Computed values

single Mo adatom on Cu(100) with 0.25 ML Zr substituted into the top layer; GGA-PBEsol (remark: the same calculation in r2SCAN+rVV10 missed its lab check on metal adatoms; the adatom is metastable, as it's lower once it enters or rearranges the surface; functionals disagree on its spin; the added element's arrangement is assumed); E<sub>ads</sub> (vs. isolated atom, negative = bound): -4.358 eV
adsorbed Ir monomer on Ru(0001) with a complete H adlayer occupying the threefold fcc sites; rev-vdW-DF2 (remark: the same calculation in r2SCAN+rVV10 missed its lab check on metal adatoms; the adatom is metastable, as it's lower once it enters or rearranges the surface); E<sub>ads</sub> (vs. isolated atom, negative = bound): -4.957 eV